DFT results

SrCaIn2Br6 [R3]
functional: r²SCAN+rVV10
m_e* (DOS): 3.0 m_0
conduction-band effective DOS at 300 K: 1.3e+20 cm^-3
gap to the next-higher conduction band: 0.04 eV
effective hole mass: 4.3 m_0
DOS effective mass m*_DOS (holes): 5.8 m_0
effective density of states in the valence band at 300 K: 3.5e+20 cm^-3

orthorhombic Y₂CuInSe₄ [Cmcm, no. 63]
functional: r²SCAN+rVV10
m_e* (DOS): 0.98 m_0
conduction-band effective DOS at 300 K: 2.4e+19 cm^-3
gap to the next-higher conduction band: 0.00 eV
effective hole mass: 0.57 m_0
DOS effective mass m*_DOS (holes): 0.60 m_0
effective density of states in the valence band at 300 K: 1.2e+19 cm^-3

trigonal Li₂Hf(BO₃)₂ [P3̄, no. 147]
functional: r²SCAN+rVV10
m_e* (DOS): 3.9 m_0
conduction-band effective DOS at 300 K: 1.9e+20 cm^-3
gap to the next-higher conduction band: 0.45 eV
effective hole mass: 3.4 m_0
DOS effective mass m*_DOS (holes): 13 m_0
effective density of states in the valence band at 300 K: 1.1e+21 cm^-3

orthorhombic LiNbO₃ [Amm2, no. 38]
functional: r²SCAN
m_e* (DOS): 1.6 m_0
conduction-band effective DOS at 300 K: 5e+19 cm^-3
gap to the next-higher conduction band: 1.69 eV
effective hole mass: 1.7 m_0
DOS effective mass m*_DOS (holes): 4.6 m_0
effective density of states in the valence band at 300 K: 2.5e+20 cm^-3

orthorhombic Sr₂TeO₅ [Cmcm, no. 63]
functional: r²SCAN
m_e* (DOS): 0.60 m_0
conduction-band effective DOS at 300 K: 1.2e+19 cm^-3
gap to the next-higher conduction band: 0.66 eV
effective hole mass: 6.0 m_0
DOS effective mass m*_DOS (holes): 12 m_0
effective density of states in the valence band at 300 K: 9.9e+20 cm^-3

triclinic C₂₀H₂₄CuN₂O₄ [P1̄, no. 2]
functional: r²SCAN+rVV10
m_e* (DOS): 10 m_0
conduction-band effective DOS at 300 K: 8e+20 cm^-3
energy difference from the first conduction band to the next with the same spin: 0.43 eV
spin splitting between the conduction band edges: 0.42 eV
effective hole mass: 5.9 m_0
DOS effective mass m*_DOS (holes): 7.1 m_0

ScAm3O6 [R-3]
functional: r²SCAN
m_e* (DOS): 10 m_0
conduction-band effective DOS at 300 K: 8.4e+20 cm^-3
energy difference from the first conduction band to the next with the same spin: 0.00 eV
spin splitting between the conduction band edges: 1.54 eV
effective hole mass: 9.9 m_0
DOS effective mass m*_DOS (holes): 12 m_0

E-type Ho₂Si₂O₇ [Pnma, no. 62]
functional: r²SCAN
m_e* (DOS): 0.46 m_0
conduction-band effective DOS at 300 K: 7.7e+18 cm^-3
gap to the next-higher conduction band: 0.67 eV
effective hole mass: 4.5 m_0
DOS effective mass m*_DOS (holes): 6.3 m_0
effective density of states in the valence band at 300 K: 4e+20 cm^-3

trigonal Y₂Bi₄S₉ [P3̄c1, no. 165]
functional: r²SCAN+rVV10
m_e* (DOS): 3.8 m_0
conduction-band effective DOS at 300 K: 1.8e+20 cm^-3
gap to the next-higher conduction band: 0.00 eV
effective hole mass: 0.43 m_0
DOS effective mass m*_DOS (holes): 0.41 m_0
effective density of states in the valence band at 300 K: 6.5e+18 cm^-3

monoclinic YSbO₄ [P2₁/c, no. 14]
functional: r²SCAN
m_e* (DOS): 0.54 m_0
conduction-band effective DOS at 300 K: 1e+19 cm^-3
gap to the next-higher conduction band: 1.57 eV
effective hole mass: 5.9 m_0
DOS effective mass m*_DOS (holes): 7.3 m_0
effective density of states in the valence band at 300 K: 4.9e+20 cm^-3

Tl2ThSnTe4 [P2/m]
functional: r²SCAN+rVV10
m_e* (DOS): 3.2 m_0
conduction-band effective DOS at 300 K: 1.5e+20 cm^-3
gap to the next-higher conduction band: 0.14 eV
effective hole mass: 0.28 m_0
DOS effective mass m*_DOS (holes): 0.35 m_0
effective density of states in the valence band at 300 K: 5.3e+18 cm^-3

rhombohedral KCrSe₂ [R3m, no. 160]
functional: r²SCAN
m_e* (DOS): 1.1 m_0
conduction-band effective DOS at 300 K: 2.8e+19 cm^-3
energy difference from the first conduction band to the next with the same spin: 0.80 eV
spin splitting between the conduction band edges: 0.83 eV
effective hole mass: 2.5 m_0
DOS effective mass m*_DOS (holes): 3.9 m_0

orthorhombic Cs₂CoCl₄ [Pnma, no. 62]
functional: r²SCAN+U+rVV10
m_e* (DOS): 15 m_0
conduction-band effective DOS at 300 K: 1.5e+21 cm^-3
energy difference from the first conduction band to the next with the same spin: 0.00 eV
effective hole mass: 13 m_0
DOS effective mass m*_DOS (holes): 8.2 m_0
effective density of states in the valence band at 300 K: 5.9e+20 cm^-3

monoclinic UTiF₇ [P2₁, no. 4]
functional: r²SCAN+U
m_e* (DOS): 24 m_0
conduction-band effective DOS at 300 K: 2.9e+21 cm^-3
energy difference from the first conduction band to the next with the same spin: 0.00 eV
spin splitting between the conduction band edges: 0.90 eV
effective hole mass: 11 m_0
DOS effective mass m*_DOS (holes): 11 m_0

trigonal Mn₄Nb₂O₉ [P3̄c1, no. 165]
functional: r²SCAN+U
m_e* (DOS): 1.8 m_0
conduction-band effective DOS at 300 K: 5.9e+19 cm^-3
energy difference from the first conduction band to the next with the same spin: 0.08 eV
effective hole mass: 7.7 m_0
DOS effective mass m*_DOS (holes): 11 m_0
effective density of states in the valence band at 300 K: 8.6e+20 cm^-3

orthorhombic RbNa₂PdO₂ [Pnnm, no. 58]
functional: r²SCAN
m_e* (DOS): 14 m_0
conduction-band effective DOS at 300 K: 1.3e+21 cm^-3
energy difference from the first conduction band to the next with the same spin: 0.00 eV
DOS effective mass m*_DOS (holes): 27 m_0
effective density of states in the valence band at 300 K: 3.4e+21 cm^-3
energy separation to the next valence band of the same spin: 0.00 eV

Cs3ScSb2 [Ibam]
functional: r²SCAN+rVV10
m_e* (DOS): 0.73 m_0
conduction-band effective DOS at 300 K: 1.6e+19 cm^-3
gap to the next-higher conduction band: 0.26 eV
effective hole mass: 0.69 m_0
DOS effective mass m*_DOS (holes): 1.1 m_0
effective density of states in the valence band at 300 K: 3e+19 cm^-3

Cs2SnSeS2 [C2/m]
functional: r²SCAN+rVV10
m_e* (DOS): 0.50 m_0
conduction-band effective DOS at 300 K: 8.9e+18 cm^-3
gap to the next-higher conduction band: 0.23 eV
effective hole mass: 1.9 m_0
DOS effective mass m*_DOS (holes): 2.8 m_0
effective density of states in the valence band at 300 K: 1.1e+20 cm^-3

orthorhombic Pr₂Cu₂O₅ [Pbam, no. 55]
functional: r²SCAN
m_e* (DOS): 2.5 m_0
conduction-band effective DOS at 300 K: 9.7e+19 cm^-3
energy difference from the first conduction band to the next with the same spin: 0.00 eV
effective hole mass: 2.5 m_0
DOS effective mass m*_DOS (holes): 6.0 m_0
effective density of states in the valence band at 300 K: 3.7e+20 cm^-3

triclinic C₂₆H₂₈N₄O₁₀ [P1̄, no. 2]
functional: r²SCAN+rVV10
m_e* (DOS): 5.8 m_0
conduction-band effective DOS at 300 K: 3.5e+20 cm^-3
gap to the next-higher conduction band: 1.63 eV
effective hole mass: 9.6 m_0
DOS effective mass m*_DOS (holes): 8.0 m_0
effective density of states in the valence band at 300 K: 5.6e+20 cm^-3

Li7OsO6 [P1]
functional: r²SCAN
m_e* (DOS): 7.2 m_0
conduction-band effective DOS at 300 K: 4.9e+20 cm^-3
energy difference from the first conduction band to the next with the same spin: 0.09 eV
effective hole mass: 10 m_0
DOS effective mass m*_DOS (holes): 10 m_0
effective density of states in the valence band at 300 K: 8.4e+20 cm^-3

Mg2(OH)3Cl [Pnma]
functional: r²SCAN
m_e* (DOS): 0.43 m_0
conduction-band effective DOS at 300 K: 7.2e+18 cm^-3
gap to the next-higher conduction band: 1.85 eV
effective hole mass: 5.6 m_0
DOS effective mass m*_DOS (holes): 11 m_0
effective density of states in the valence band at 300 K: 9.1e+20 cm^-3

monoclinic C₁₄H₁₂Cl₂Te₂ [C2/c, no. 15]
functional: r²SCAN+rVV10
m_e* (DOS): 3.1 m_0
conduction-band effective DOS at 300 K: 1.3e+20 cm^-3
gap to the next-higher conduction band: 0.21 eV
effective hole mass: 8.9 m_0
DOS effective mass m*_DOS (holes): 7.2 m_0
effective density of states in the valence band at 300 K: 4.9e+20 cm^-3

orthorhombic BiClF₂ [Cmcm, no. 63]
functional: r²SCAN+rVV10
m_e* (DOS): 1.1 m_0
conduction-band effective DOS at 300 K: 2.8e+19 cm^-3
gap to the next-higher conduction band: 0.13 eV
effective hole mass: 1.5 m_0
DOS effective mass m*_DOS (holes): 5.5 m_0
effective density of states in the valence band at 300 K: 3.2e+20 cm^-3

monoclinic SrYCuS₃ [P2₁/m, no. 11]
functional: r²SCAN
m_e* (DOS): 1.1 m_0
conduction-band effective DOS at 300 K: 3e+19 cm^-3
gap to the next-higher conduction band: 0.61 eV
effective hole mass: 1.5 m_0
DOS effective mass m*_DOS (holes): 4.8 m_0
effective density of states in the valence band at 300 K: 2.6e+20 cm^-3

monoclinic Li₂Cu₂PoO₆ [C2/m, no. 12]
functional: r²SCAN
m_e* (DOS): 0.91 m_0
conduction-band effective DOS at 300 K: 2.2e+19 cm^-3
energy difference from the first conduction band to the next with the same spin: 0.36 eV
effective hole mass: 14 m_0
DOS effective mass m*_DOS (holes): 18 m_0
effective density of states in the valence band at 300 K: 2e+21 cm^-3

monoclinic CsPbVBr₆ [C2, no. 5]
functional: r²SCAN+U+rVV10
m_e* (DOS): 8.0 m_0
conduction-band effective DOS at 300 K: 5.7e+20 cm^-3
energy difference from the first conduction band to the next with the same spin: 1.24 eV
spin splitting between the conduction band edges: 1.29 eV
effective hole mass: 3.4 m_0
DOS effective mass m*_DOS (holes): 3.2 m_0

rhombohedral La₆ReO₁₂ [R3̄, no. 148]
functional: r²SCAN
m_e* (DOS): 9.5 m_0
conduction-band effective DOS at 300 K: 7.3e+20 cm^-3
energy difference from the first conduction band to the next with the same spin: 0.00 eV
spin splitting between the conduction band edges: 0.31 eV
effective hole mass: 10 m_0
DOS effective mass m*_DOS (holes): 4.6 m_0

monoclinic BaS₂ [C2/c, no. 15]
functional: r²SCAN+rVV10
m_e* (DOS): 2.4 m_0
conduction-band effective DOS at 300 K: 9.3e+19 cm^-3
gap to the next-higher conduction band: 0.12 eV
effective hole mass: 1.9 m_0
DOS effective mass m*_DOS (holes): 5.0 m_0
effective density of states in the valence band at 300 K: 2.8e+20 cm^-3

Ba3Sr3Sb2As4 [P-62m]
functional: r²SCAN+rVV10
m_e* (DOS): 0.51 m_0
conduction-band effective DOS at 300 K: 9.1e+18 cm^-3
gap to the next-higher conduction band: 0.16 eV
effective hole mass: 0.72 m_0
DOS effective mass m*_DOS (holes): 1.1 m_0
effective density of states in the valence band at 300 K: 3e+19 cm^-3

cubic Cs₄SrCd₃F₁₂ [Im3̄m, no. 229]
functional: r²SCAN
m_e* (DOS): 0.50 m_0
conduction-band effective DOS at 300 K: 8.9e+18 cm^-3
gap to the next-higher conduction band: 2.09 eV
effective hole mass: 1.3 m_0
DOS effective mass m*_DOS (holes): 1.2 m_0
effective density of states in the valence band at 300 K: 3.3e+19 cm^-3

triclinic V₄O₃F₉ [P1, no. 1]
functional: r²SCAN+U
m_e* (DOS): 6.0 m_0
conduction-band effective DOS at 300 K: 3.7e+20 cm^-3
energy difference from the first conduction band to the next with the same spin: 0.30 eV
spin splitting between the conduction band edges: 1.04 eV
effective hole mass: 5.1 m_0
DOS effective mass m*_DOS (holes): 6.0 m_0